DFT results

transition-state theory on HSE06-D3(BJ)//r2SCAN+rVV10 run on a-Si3N4 slab terminated by NH2 (4.3 nm⁻²) and NH (4.3 nm⁻²), reaction [CH3O3S]* + HfCp(NMe2)3 → NMe2* + [CH3O3S]Hf(C5H5)(NMe2)2 (HfCp(NMe2)3 = (cyclopentadienyl)tris(dimethylamido)hafnium) at a full inhibitor layer of methanesulfonic acid (bound by MeSO3H + NH2* → CH3SO3* + NH3; 3.4 per nm²), in-plane cell area 1.16 nm², pressure of the gas 10 Pa (remark: not checked against measurements; from a constrained structure, not a true saddle; its edge-sharing tetrahedra may be unusually reactive; one patch of a glass that a learned potential made; the slab has a lower form; with estimated vibrations) finished: log10 of the forward rate constant from the adsorbed state (s⁻¹) at 250 °C = -29.2
transition-state theory on optB88-vdW//r2SCAN+rVV10 run on amorphous SiO2 with 4.1 OH per 100 Å² of surface, reaction O-[C5H13O2Si]* + HfCp(NMe2)3 → O-Hf(C5H5)(NMe2)2* + [C5H13O2Si]NMe2 (HfCp(NMe2)3 = (cyclopentadienyl)tris(dimethylamido)hafnium) at a full inhibitor layer of trimethoxy(propyl)silane (bound by Si(nPr)(OMe)3 + H* → SiC5H13O2* + CH4O; 2.8 per nm²), less one molecule per cell,, in-plane cell area 1.45 nm², pressure of the gas 10 Pa (remark: not checked against measurements; an unconfirmed saddle; one patch of a glass that a learned potential made; the slab has a lower form; with estimated vibrations) finished: log10 of the forward rate constant from the adsorbed state (s⁻¹) at 250 °C = -16.0
transition-state theory on ωB97M-V//r2SCAN+rVV10 run on amorphous Al2O3 with 7.2 OH per 100 Å² of surface, reaction O-H* + butanal → O-(butanal·H)*, in-plane cell area 1.11 nm², pressure of the gas 10 Pa (remark: r2SCAN+rVV10 missed its lab check on sticking probabilities; includes a surface proton's move; one patch of a glass that a learned potential made; other bonds change too; the slab has a lower form; with estimated vibrations) finished: log10 of the forward rate constant from the adsorbed state (s⁻¹) at 250 °C = 0.8
transition-state theory on optB88-vdW//r2SCAN+rVV10 run on amorphous HfO2 with 6.7 OH per 100 Å² of surface, reaction O-[C4H12NSi]* + Hf(OtBu)4 → O-Hf(OtBu)3* + [C4H12NSi]OtBu (Hf(OtBu)4 = tetrakis(tert-butoxo)hafnium) at a full inhibitor layer of bis(dimethylamino)dimethylsilane (bound by SiMe2(NMe2)2 + H* → SiC4H12N* + C2H7N; 1.7 per nm²), in-plane cell area 1.19 nm², pressure of the gas 10 Pa (remark: not checked against measurements; crowded by its periodic images; from a constrained structure, not a true saddle; one patch of a glass that a learned potential made; with estimated vibrations) finished: log10 of the forward rate constant from the adsorbed state (s⁻¹) at 250 °C = -11.9
transition-state theory on rev-vdW-DF2//r2SCAN+rVV10 run on clean Cu(111), reaction Ru(EtCp)2 → Ru(EtCp)* + EtCp* (Ru(EtCp)2 = bis(ethylcyclopentadienyl)ruthenium) at a full inhibitor layer of 1-octanethiol (bound by OctSH → C8H17S* + ½ H2; 6.1 per nm²), in-plane cell area 1.48 nm², pressure of the gas 10 Pa (remark: not checked against measurements; from a constrained structure, not a true saddle; the inhibitors move aside, over an unknown barrier; with estimated vibrations) finished: log10 of the forward rate constant from the adsorbed state (s⁻¹) at 250 °C = -109.1
transition-state theory on optB88-vdW//r2SCAN+rVV10 run on TiN(100) (clean surface), reaction Ru(PhEt)(Et-chd) → Ru(PhEt)* + Et-chd* (Ru(PhEt)(Et-chd) = (1-ethyl-1,4-cyclohexadiene)(ethylbenzene)ruthenium) at a full inhibitor layer of aniline (bound by aniline → C6H6N* + ½ H2; 4.5 per nm²), less one molecule per cell,, in-plane cell area 1.78 nm², pressure of the gas 10 Pa (remark: not checked against measurements; a higher saddle may lie on the way; from a constrained structure, not a true saddle; its electronic state is in doubt; with estimated vibrations) finished: log10 of the forward rate constant from the adsorbed state (s⁻¹) at 250 °C = -10.4
transition-state theory on optB88-vdW//r2SCAN+rVV10 run on bare Ru(0001), reaction Ru(cymene)(chd) → Ru(cymene)* + chd* (Ru(cymene)(chd) = (1,3-cyclohexadiene)(p-cymene)ruthenium) at a full inhibitor layer of bis(dimethylamino)dimethylsilane (bound by SiMe2(NMe2)2 → SiC6H17N2* + ½ H2; 1.9 per nm²), 1.57 nm² cell, gas at 10 Pa (remark: not checked against measurements; from a constrained structure, not a true saddle; the inhibitors move aside, over an unknown barrier; the top may be a constrained point on the way into the layer; with estimated vibrations) finished: log10 of the forward rate constant from the adsorbed state (s⁻¹) at 250 °C = -31.3
transition-state theory on optB88-vdW//r2SCAN+rVV10 run on bare W(110), reaction [C2H5O]* + HfCl4 → Cl* + [C2H5O]HfCl3 at a full inhibitor layer of ethanol (bound by EtOH → C2H5O* + ½ H2; 6.7 per nm²), 1.48 nm² cell, gas at 10 Pa (remark: not checked against measurements; a higher saddle may lie on the way; a lower path may exist; an unconfirmed saddle; with estimated vibrations) finished: log10 of the forward rate constant from the adsorbed state (s⁻¹) at 250 °C = -6.3